crystal  symmetry  system  method  remark  result
bixbyite O3Y2  -  vacancy-assisted diffusion of substitutional indium on yttrium sites, path: the lowest for long-range travel, charge -3  hybrid DFT (HSE06)  not checked against measurements  E_mig 2.47 eV
diffusion of the pair of substitutional Ru and a vacancy on Ni sites in bulk CsCl-type NiAl  -  -  DFT (r2SCAN)  not checked against measurements  E_mig 3.53 eV
theta-Al2O3  C2/m  Y migration by the vacancy mechanism, path: the lowest for long-range travel along one line, on Al's site, paired with a vacancy of Al, charge -3  hybrid DFT (HSE06)  not checked against measurements  E_mig 3.21 eV
CZr  #225  gold diffusion via vacancies, on C's site, paired with a vacancy of C  optB86b-vdW on r2SCAN geometries  not checked against measurements; activation energies built on it missed their lab check  E_m (3D) 3.49 eV; energy of the highest solute–vacancy exchange transition state above the lowest-energy solute–vacancy pair 2.35 eV
diffusion of the B interstitial or interstitialcy along the Σ5 (310)[001] symmetric tilt grain boundary in diamond-cubic Si  -  charge 0  DFT-PBEsol  not checked against measurements  [001] migration barrier 0.90 eV; [1-30] migration barrier 1.01 eV
WC  P-6m2  Be migration by the interstitial mechanism  PBEsol on r2SCAN geometries  not checked against measurements  migration barrier within the (001) plane 5.14 eV; E_m (3D), upper bound 6.79 eV; transition-state solution energy of Be, highest saddle, vs. elemental bulk Be 5.87 eV
Mo3Si  #223  silver diffusion via vacancies, on Mo's site, paired with a vacancy of Mo  PBEsol on r2SCAN geometries  not checked against measurements; an upper bound; activation energies built on it missed their lab check  migration barrier E_m (∥ [010]) 3.37 eV; E_m (3D), upper bound 3.62 eV; energy of the highest solute–vacancy exchange transition state above the lowest-energy solute–vacancy pair 1.88 eV
diffusion of the interstitial H along the coincidence interface of RuAl(110) with N-terminated TiN(111)  -  matched at 13:21 surface cells, rotated by 11.3°, TiN strained by 1.7% and -1.2%  DFT-PBEsol  the same calculation in r2SCAN missed its lab check; an idealized interface  [001] migration barrier 0.44 eV; [1-10] migration barrier 0.44 eV; lowest-direction migration energy relative to bulk 0.26 eV; migration barrier in the easiest direction minus the bulk's, plus the segregation energy 0.02 eV
NbSi2  #180  beryllium diffusion via vacancies, on Si's site, paired with a vacancy of Si  optB86b-vdW on r2SCAN geometries  not checked against measurements; activation energies built on it missed their lab check  migration barrier within the (001) plane 0.81 eV; E_m (3D), upper bound 1.02 eV; energy of the highest solute–vacancy exchange transition state above the lowest-energy solute–vacancy pair 0.81 eV
TiSi2  Cmcm  W migration by the interstitial mechanism, axes a < c < b  PBEsol on r2SCAN geometries  not checked against measurements  migration barrier E_m (∥ [100]) 2.04 eV; migration barrier within the (010) plane 2.04 eV; E_m (3D), upper bound 3.37 eV; transition-state solution energy of W, highest saddle, vs. elemental bulk W 6.65 eV
Zr  #194  osmium diffusion via vacancies, on Zr's site, paired with a vacancy of Zr  RPBE on r2SCAN geometries  not checked against measurements  migration barrier within the (001) plane 1.00 eV; E_m (3D), upper bound 1.19 eV; energy of the highest solute–vacancy exchange transition state above the lowest-energy solute–vacancy pair 1.00 eV; solute–vacancy binding energy (positive = attractive) 0.27 eV
Ag  #225  sodium diffusion via vacancies, on Ag's site, paired with a vacancy of Ag  DFT (r2SCAN)  not checked against measurements  E_m (3D) 0.58 eV; energy of the highest solute–vacancy exchange transition state above the lowest-energy solute–vacancy pair 0.20 eV; solute–vacancy binding energy (positive = attractive) 0.09 eV
Al3Ni2  #164  vanadium diffusion via vacancies, on Ni's site, paired with a vacancy of Ni  optB86b-vdW on r2SCAN geometries  not checked against measurements; an upper bound; activation energies built on it missed their lab check  migration barrier within the (001) plane 2.36 eV; E_m (3D), upper bound 3.14 eV; energy of the highest solute–vacancy exchange transition state above the lowest-energy solute–vacancy pair 1.81 eV
diffusion of the Si self-interstitial along the Σ5 (310)[001] symmetric tilt grain boundary in fluorite CoSi2  -  -  DFT-PBEsol  not checked against measurements; the defect's lowest form includes an antisite, and might come apart; a path might leave an antisite behind  [001] migration barrier 1.46 eV
diffusion of the pair of substitutional Ru and a vacancy on Al sites along the Σ5 (210)[001] symmetric tilt grain boundary in L12 Al3Sc  -  -  DFT-PBEsol  not checked against measurements  [001] migration barrier 1.67 eV
diffusion of the pair of substitutional Mn and a vacancy on Al sites along the Σ5 (310)[001] symmetric tilt grain boundary in CsCl-type IrAl  -  -  DFT-PBEsol  not checked against measurements  [001] migration barrier 1.13 eV
bromellite (BeO)  -  migration of the fluorine interstitial, path: the lowest for long-range travel, charge +1  DFT (r2SCAN)  not checked against measurements  E_mig 2.22 eV
CuAu-type As2GaIn  -  migration of the palladium interstitial, an ordered alloy, path: the lowest for long-range travel within one plane, charge 0  DFT-PBEsol  not checked against measurements  E_mig 0.18 eV
diffusion of the interstitial F along the (112)[1-10] symmetric tilt grain boundary in C11b MoSi2  -  -  DFT (r2SCAN)  not checked against measurements; some host atoms leave their sites in the lowest form; not relaxed in its magnetic state  [11-1] migration barrier 1.50 eV; lowest-direction migration energy relative to bulk 1.04 eV; migration barrier in the easiest direction minus the bulk's, plus the segregation energy -2.04 eV
AlCTa2  #194  migration of the zinc interstitial  optB86b-vdW on r2SCAN geometries  not checked against measurements  migration barrier within the (001) plane 0.49 eV; E_m (3D), upper bound 8.52 eV; transition-state solution energy of Zn, highest saddle, vs. elemental bulk Zn 1.91 eV
the Zr adatom on Si-terminated C49 ZrSi2(130)  -  ideal cut, lowest-energy termination  RPBE  the same calculation in r2SCAN missed its lab check on pure metals' adatoms; its lowest form is Si vacancy plus Si adatom plus Zr adatom; a lower path may exist; may depend on the cell's size; uses lower magnetic states in which it wasn't relaxed; this ideal face wouldn't be stable in equilibrium  energy barrier to migration parallel to [001] 0.98 eV; total activation energy of diffusion (E_form + E_mig) in the [001] direction, stoichiometric crystal at 300 °C 2.56 eV; TS energy along [001] relative to the unreconstructed defect 0.76 eV; migration barrier across [001] 2.47 eV; effective diffusion barrier across [001], formation energy plus migration barrier, stoichiometric crystal at 300 °C 4.04 eV; hopping barrier across [001] measured from the deepest metastable state on the hop path 2.02 eV
VN  P-6m2  Fe migration by the vacancy mechanism, on N's site, paired with a vacancy of N  RPBE on r2SCAN geometries  not checked against measurements; an upper bound; activation energies built on it missed their lab check  migration barrier within the (001) plane 3.18 eV; E_m (3D), upper bound 3.98 eV; energy of the highest solute–vacancy exchange transition state above the lowest-energy solute–vacancy pair 2.75 eV
Al3Ru2  #139  zinc diffusion via vacancies, on Ru's site, paired with a vacancy of Ru  RPBE on r2SCAN geometries  not checked against measurements; an upper bound; activation energies built on it missed their lab check  migration barrier within the (001) plane 3.07 eV; E_m (3D), upper bound 6.00 eV; energy of the highest solute–vacancy exchange transition state above the lowest-energy solute–vacancy pair 2.01 eV
Al  Fm-3m  W migration by the vacancy mechanism, on Al's site, paired with a vacancy of Al  optB86b-vdW on r2SCAN geometries  not checked against measurements  E_m (3D) 2.42 eV; energy of the highest solute–vacancy exchange transition state above the lowest-energy solute–vacancy pair 2.42 eV; solute–vacancy binding energy (positive = attractive) 0.03 eV
B2Zr  #191  migration of the zinc interstitial  DFT (r2SCAN)  not checked against measurements  migration barrier E_m (∥ [001]) 3.48 eV; E_m (3D), upper bound 3.58 eV; energy cost of the true interstitial over the most stable form, where it replaces a host atom on its site 3.33 eV; interstitial migration energy E_m along a path that never takes a substitutional site 0.26 eV
CNTi2  #141  migration of the vanadium interstitial, an ordered alloy  optB86b-vdW on r2SCAN geometries  not checked against measurements  migration barrier E_m (∥ [100]) 0.67 eV; E_m (3D) 0.97 eV; transition-state solution energy of V, highest saddle, vs. elemental bulk V 7.84 eV
NTa  #187  scandium diffusion via vacancies, on Ta's site, paired with a vacancy of Ta  PBEsol on r2SCAN geometries  not checked against measurements; activation energies built on it missed their lab check  migration barrier within the (001) plane 3.85 eV; E_m (3D), upper bound 4.15 eV; energy of the highest solute–vacancy exchange transition state above the lowest-energy solute–vacancy pair 2.08 eV
bixbyite O3Sc2  -  vacancy-assisted diffusion of substitutional calcium on scandium sites, path: the lowest for long-range travel, charge -4  DFT (r2SCAN)  the pair may not be bound; not checked against measurements  E_mig 2.47 eV
AlSc  #221  bismuth diffusion via vacancies, on Al's site, paired with a vacancy of Al  optB86b-vdW on r2SCAN geometries  not checked against measurements; the whole cell distorts, so it may depend on the cell's size; an upper bound; activation energies built on it missed their lab check  E_m (3D) 2.41 eV; energy of the highest solute–vacancy exchange transition state above the lowest-energy solute–vacancy pair 1.80 eV
NiSi2  #225  sodium diffusion via vacancies, on Si's site, paired with a vacancy of Si  RPBE on r2SCAN geometries  not checked against measurements; activation energies built on it missed their lab check  E_m (3D) 1.40 eV; energy of the highest solute–vacancy exchange transition state above the lowest-energy solute–vacancy pair 1.40 eV
diffusion of the pair of substitutional Cl and a vacancy on N sites in bulk rock-salt TiN  -  -  DFT (r2SCAN)  not checked against measurements  E_mig 3.72 eV
Ni3Si  #221  molybdenum diffusion via vacancies, on Ni's site, paired with a vacancy of Ni  RPBE on r2SCAN geometries  not checked against measurements; an upper bound; activation energies built on it missed their lab check  E_m (3D) 0.91 eV; energy of the highest solute–vacancy exchange transition state above the lowest-energy solute–vacancy pair 0.60 eV